SiH3Cl adsorbed on bare Ir(111), coverage 0.98 per nm², reacted: split into SiCl (on Ir) and 3 × H (on Ir), 3 Si-H bonds opened by rev-vdW-DF2 → shortest bond from adsorbate Si to surface Ir 2.29 Å